First-principles data

Q: What does r2SCAN+rVV10 give for the ligand transfer F* + SiBr4 → Br* + SiFBr3, which hands Br to a top Hf atom (originally bonded to 6 F) on (100) surface of HfF<sub>4</sub> (simulation cell with a 1.52 nm² cross-section parallel to the surface) (remark: the product has a lower form)?
A: The d_Br-Hf (new bond, product) is 2.48 angstrom.